First-principles data

| formula | symmetry | system | method | remark | result |
|---|---|---|---|---|---|
| ordered PtSi$_{0.75}$Ge$_{0.25}$ | Pm | - | PBEsol | - | mass density 12.78 g/cm³; mean NN distance 2.431 Å; lattice parameter a 5.628 Å; unit-cell parameter b 3.623 Å; c-axis lattice parameter 5.971 Å; conventional unit cell angle β 90.17 degrees |
| Ag$_{5}$CuSn$_{2}$ | Pmm2 | neutral vacancy on the Ag sublattice (site 1 of 3), simulation box of 32 atoms | PBEsol | - | average nearest-neighbor outward relaxation at the defect site -0.039 Å; displacement d$_{max}$ of the most displaced host atom 0.112 Å |
| ZnSnO$_{3}$ (zinc tin trioxide) | C2/m | (100) facet, d$_{slab}$ = 19.0 Å | PBEsol | doubtful: it includes the strain energy of another functional's geometry | E$_{surf}$ 0.81 J m-2 |
| (001) Co$_{5}$Ni surface | P2/m | d$_{slab}$ = 18.0 Å | PBEsol | - | average DOS within approximately ±0.2 eV of the Fermi level 1.123 states/eV per atom; near-E$_{F}$ spin polarization -72.30 %; largest atomic spin magnetic moment 1.727 μ_B |